Simulation summary

## ScZr₃Ru₄ in R3̄m
DFT-PBEsol results
average DOS within approximately ±0.2 eV of the Fermi level: 0.304 states/eV per atom
G_Hill: 88.00 GPa
E_Hill: 228.7 GPa
elastic tensor component C11: 301.1 GPa
elastic tensor component C12: 126.1 GPa
elastic tensor component C13: 142.9 GPa

## BiSb₃Te₆ in Imm2
DFT-HSE06 results
average DOS within approximately ±0.2 eV of the Fermi level: 0.575 states/eV per atom

## Pt₂CuIn₄ in R3̄m, (112̄0) slab, 10.7 Å film
DFT-PBEsol results
average DOS within approximately ±0.2 eV of the Fermi level: 0.463 states/eV per atom

## ZrTaCSn in P-3m1, (10-10) surface, 11.4 Å film
vdW-DF-C09 results
average DOS within approximately ±0.2 eV of the Fermi level: 0.639 states/eV per atom

## Pd7Cu5, (100) film, about 7 Å thick ({10-10} on the underlying hexagonal axes), with Ni for the outermost Cu
DFT-r2SCAN results
average DOS within approximately ±0.2 eV of the Fermi level: 0.865 states/eV per atom
spin polarization near the Fermi level: -34.91 %
maximum atom-resolved spin moment: 1.160 μB

## MgSc₂Pd₄Sn in R3̄m, (112̄0) slab, 4.6 Å film
HISS results
remark: doubtful
average DOS within approximately ±0.2 eV of the Fermi level: 0.369 states/eV per atom

## Ti₅In₂Bi in I4/mmm
DFT-r2SCAN results
average DOS within approximately ±0.2 eV of the Fermi level: 0.792 states/eV per atom

## GdPt₂Ge₂ in P4/nmm, (100) slab, 4.3 Å film
DFT-HSE06 results
remark: doubtful
average DOS within approximately ±0.2 eV of the Fermi level: 0.332 states/eV per atom

## Y₃Cu in P4/mmm, (110) slab, 9.8 Å film
DFT-r2SCAN results
average DOS within approximately ±0.2 eV of the Fermi level: 1.511 states/eV per atom

## Pd₄Au₂Cu₅ in C2/m, (001) slab, 11.6 Å film
DFT-HSE06 results
average DOS within approximately ±0.2 eV of the Fermi level: 0.243 states/eV per atom

## FeIr2Ni8 in C2/m, (110) surface, 6.8 Å film
DFT-r2SCAN results
average DOS within approximately ±0.2 eV of the Fermi level: 0.922 states/eV per atom
spin polarization near the Fermi level: -55.05 %
maximum atom-resolved spin moment: 3.262 μB

## Ta₃NbP₄ in Imm2, (100) slab, 6.6 Å film
DFT (LDA) results
average DOS within approximately ±0.2 eV of the Fermi level: 0.428 states/eV per atom

## CmAs in Fm3̄m, (001) slab, 11.6 Å film
DFT-PBEsol results
average DOS within approximately ±0.2 eV of the Fermi level: 0.176 states/eV per atom
maximum atom-resolved spin moment: 6.663 μB

## Mn₂Te₃ in P6₃/mcm, (101̄1) slab, 6.1 Å film
DFT-PBEsol results
average DOS within approximately ±0.2 eV of the Fermi level: 0.331 states/eV per atom
spin polarization near the Fermi level: 68.63 %
maximum atom-resolved spin moment: 3.541 μB

## MgY₃Pd₂CuAl₂ in Amm2
vdW-DF-C09 results
average DOS within approximately ±0.2 eV of the Fermi level: 0.632 states/eV per atom

## Y5SbBi4 in Immm
r2SCAN+SOC results
average DOS within approximately ±0.2 eV of the Fermi level: 0.143 states/eV per atom

## Ni₃Sb in I4/mmm, (100) slab, 3.7 Å film
HISS results
average DOS within approximately ±0.2 eV of the Fermi level: 0.352 states/eV per atom

## Sc₅SiSe₄ in I4/m, (100) slab, 17.1 Å film
DFT-HSE06 results
average DOS within approximately ±0.2 eV of the Fermi level: 0.341 states/eV per atom

## V₃W₂Al in P4/mmm, (110) slab, 8.8 Å film
DFT-r2SCAN results
average DOS within approximately ±0.2 eV of the Fermi level: 0.884 states/eV per atom

## rock-salt plutonium monoantimonide
DFT-PBEsol results
average DOS within approximately ±0.2 eV of the Fermi level: 4.121 states/eV per atom
average Fermi velocity: 0.679 10⁵ m/s
spin polarization near the Fermi level: 97.59 %
maximum atom-resolved spin moment: 4.999 μB
expt.: ordered moment 0.63 μB (for Pu)

## Ni₂TlSe₂ in I4/mmm
DFT (LDA) results
average DOS within approximately ±0.2 eV of the Fermi level: 0.972 states/eV per atom

## Y2Rh2Zn in Immm
DFT-HSE06 results
average DOS within approximately ±0.2 eV of the Fermi level: 0.415 states/eV per atom

## TiTaCo₂ in P4/mmm, (110) slab, 6.0 Å film
HSEsol results
average DOS within approximately ±0.2 eV of the Fermi level: 0.626 states/eV per atom

## V₈Mo₃ in C2/m, (110) slab, 7.9 Å film
DFT-r2SCAN results
average DOS within approximately ±0.2 eV of the Fermi level: 1.101 states/eV per atom